Calculated properties

r2SCAN meta-GGA predicts that orthorhombic Zr-Rh-In compound Zr₃Rh₄In in Pmma has an imaginary part of the interband dielectric function at 0.5 eV of 74, an imaginary part of the interband dielectric function at 0.75 eV of 38, an imaginary part of the interband dielectric function at 1 eV of 31, an imaginary part of the interband dielectric function at 1.25 eV of 25, an imaginary part of the interband dielectric function at 1.5 eV of 18 and an imaginary part of the interband dielectric function at 2 eV of 13.
r2SCAN meta-GGA predicts that cubic Y-Mg-Zn compound YMgZn₂ in Fm3̄m has an imaginary part of the interband dielectric function at 0.5 eV of 6.8, an imaginary part of the interband dielectric function at 0.75 eV of 11, an imaginary part of the interband dielectric function at 1 eV of 20, an imaginary part of the interband dielectric function at 1.25 eV of 27, an imaginary part of the interband dielectric function at 1.5 eV of 22 and an imaginary part of the interband dielectric function at 2 eV of 11.
r2SCAN meta-GGA predicts that monoclinic Ca-Pd-Cu compound Ca₂PdCu in P2₁/m has an imaginary part of the interband dielectric function at 0.5 eV of 23, an imaginary part of the interband dielectric function at 0.75 eV of 23, an imaginary part of the interband dielectric function at 1 eV of 24, an imaginary part of the interband dielectric function at 1.25 eV of 21, an imaginary part of the interband dielectric function at 1.5 eV of 16 and an imaginary part of the interband dielectric function at 2 eV of 12.
r2SCAN meta-GGA gives hexagonal nickel zirconium silicide Ni₂ZrSi in P6₃/mmc an imaginary part of the interband dielectric function at 0.5 eV of 5.3, an imaginary part of the interband dielectric function at 0.75 eV of 22, an imaginary part of the interband dielectric function at 1 eV of 34, an imaginary part of the interband dielectric function at 1.25 eV of 27, an imaginary part of the interband dielectric function at 1.5 eV of 18 and an imaginary part of the interband dielectric function at 2 eV of 13.
r2SCAN meta-GGA gives monoclinic V-Mo-Cr compound V₈Mo₄Cr in C2/m an imaginary part of the interband dielectric function at 0.5 eV of 134, an imaginary part of the interband dielectric function at 0.75 eV of 57, an imaginary part of the interband dielectric function at 1 eV of 38, an imaginary part of the interband dielectric function at 1.25 eV of 33, an imaginary part of the interband dielectric function at 1.5 eV of 32 and an imaginary part of the interband dielectric function at 2 eV of 29.
r2SCAN meta-GGA predicts that cubic La-Hg-Cd compound LaHg₂Cd in Fm3̄m has an imaginary part of the interband dielectric function at 0.5 eV of 19, an imaginary part of the interband dielectric function at 0.75 eV of 42, an imaginary part of the interband dielectric function at 1 eV of 52, an imaginary part of the interband dielectric function at 1.25 eV of 40, an imaginary part of the interband dielectric function at 1.5 eV of 18 and an imaginary part of the interband dielectric function at 2 eV of 8.2.
r2SCAN+rVV10 gives monoclinic NbNi₂Te₂Se in P2₁/m an imaginary part of the interband dielectric function at 0.5 eV of 30, an imaginary part of the interband dielectric function at 0.75 eV of 14, an imaginary part of the interband dielectric function at 1 eV of 11, an imaginary part of the interband dielectric function at 1.25 eV of 12, an imaginary part of the interband dielectric function at 1.5 eV of 13 and an imaginary part of the interband dielectric function at 2 eV of 14.
r2SCAN meta-GGA predicts that tetragonal Nb-Cr-Rh compound Nb₂CrRh in P4/mmm has an imaginary part of the interband dielectric function at 3 eV of 24 and an imaginary part of the interband dielectric function at 5 eV of 15.
r2SCAN meta-GGA predicts that tetragonal niobium antimonide NbSb₂ in I4/mcm has an imaginary part of the interband dielectric function at 3 eV of 21 and an imaginary part of the interband dielectric function at 5 eV of 15.
r2SCAN meta-GGA predicts that monoclinic Mg-Pd-Au compound Mg₂Pd₂Au₃ in C2/m has an imaginary part of the interband dielectric function at 0.5 eV of 70, an imaginary part of the interband dielectric function at 0.75 eV of 37, an imaginary part of the interband dielectric function at 1 eV of 25, an imaginary part of the interband dielectric function at 1.25 eV of 16, an imaginary part of the interband dielectric function at 1.5 eV of 12 and an imaginary part of the interband dielectric function at 2 eV of 12.
r2SCAN meta-GGA predicts that orthorhombic Co-Cu-Al compound Co₃Cu₂Al₈ in Cmmm has an imaginary part of the interband dielectric function at 3 eV of 14 and an imaginary part of the interband dielectric function at 5 eV of 10.
r2SCAN meta-GGA predicts that tetragonal Li-Rh-Cd compound LiRh₃Cd₄ in I4/mmm has an imaginary part of the interband dielectric function at 3 eV of 8.7 and an imaginary part of the interband dielectric function at 5 eV of 5.1.
r2SCAN meta-GGA predicts that cubic vanadium gold nitride V₃AuN in Pm3̄m has an imaginary part of the interband dielectric function at 0.5 eV of 50, an imaginary part of the interband dielectric function at 0.75 eV of 29, an imaginary part of the interband dielectric function at 1 eV of 27, an imaginary part of the interband dielectric function at 1.25 eV of 29, an imaginary part of the interband dielectric function at 1.5 eV of 25 and an imaginary part of the interband dielectric function at 2 eV of 26.
r2SCAN meta-GGA predicts that tetragonal Nb-Mn-Al compound Nb₄Mn₅Al in P4/mmm has an imaginary part of the interband dielectric function at 3 eV of 24 and an imaginary part of the interband dielectric function at 5 eV of 14.
r2SCAN meta-GGA gives TiCuB in Cmcm an imaginary part of the interband dielectric function at 0.5 eV of 18, an imaginary part of the interband dielectric function at 0.75 eV of 17, an imaginary part of the interband dielectric function at 1 eV of 19, an imaginary part of the interband dielectric function at 1.25 eV of 23, an imaginary part of the interband dielectric function at 1.5 eV of 22 and an imaginary part of the interband dielectric function at 2 eV of 20.
r2SCAN meta-GGA predicts that antiperovskite Mn3RhN in Pm-3m has an imaginary part of the interband dielectric function at 3 eV of 17 and an imaginary part of the interband dielectric function at 5 eV of 6.8.
r2SCAN+rVV10 predicts that SrSnBi in Cm has an imaginary part of the interband dielectric function at 0.5 eV of 64, an imaginary part of the interband dielectric function at 0.75 eV of 57, an imaginary part of the interband dielectric function at 1 eV of 32, an imaginary part of the interband dielectric function at 1.25 eV of 21, an imaginary part of the interband dielectric function at 1.5 eV of 20 and an imaginary part of the interband dielectric function at 2 eV of 18.
r2SCAN meta-GGA gives MgTaZn2 in P4/mmm an imaginary part of the interband dielectric function at 0.5 eV of 53, an imaginary part of the interband dielectric function at 0.75 eV of 40, an imaginary part of the interband dielectric function at 1 eV of 34, an imaginary part of the interband dielectric function at 1.25 eV of 26, an imaginary part of the interband dielectric function at 1.5 eV of 22 and an imaginary part of the interband dielectric function at 2 eV of 19.
r2SCAN meta-GGA gives NbV4N2 in C2/m an imaginary part of the interband dielectric function at 3 eV of 20 and an imaginary part of the interband dielectric function at 5 eV of 9.2.
r2SCAN meta-GGA gives Zr3Pd2Zn in P4/mmm an imaginary part of the interband dielectric function at 3 eV of 7.1 and an imaginary part of the interband dielectric function at 5 eV of 10.
r2SCAN meta-GGA predicts that tetragonal yttrium rhodium tin silicide Y₂Rh₅SnSi₂ in P4/mbm has an imaginary part of the interband dielectric function at 0.5 eV of 48, an imaginary part of the interband dielectric function at 0.75 eV of 26, an imaginary part of the interband dielectric function at 1 eV of 23, an imaginary part of the interband dielectric function at 1.25 eV of 19, an imaginary part of the interband dielectric function at 1.5 eV of 18 and an imaginary part of the interband dielectric function at 2 eV of 15.
r2SCAN meta-GGA predicts that La4ScMg3 in P4/mmm has an imaginary part of the interband dielectric function at 0.5 eV of 58, an imaginary part of the interband dielectric function at 0.75 eV of 42, an imaginary part of the interband dielectric function at 1 eV of 39, an imaginary part of the interband dielectric function at 1.25 eV of 32, an imaginary part of the interband dielectric function at 1.5 eV of 28 and an imaginary part of the interband dielectric function at 2 eV of 19.
r2SCAN meta-GGA gives tetragonal Ti-Pd-In compound TiPdIn₂ in P4/mmm an imaginary part of the interband dielectric function at 3 eV of 17 and an imaginary part of the interband dielectric function at 5 eV of 8.3.
r2SCAN meta-GGA gives Heusler Ru₂NbAl an imaginary part of the interband dielectric function at 0.5 eV of 6.4, an imaginary part of the interband dielectric function at 0.75 eV of 8.5, an imaginary part of the interband dielectric function at 1 eV of 11, an imaginary part of the interband dielectric function at 1.25 eV of 13, an imaginary part of the interband dielectric function at 1.5 eV of 17 and an imaginary part of the interband dielectric function at 2 eV of 22.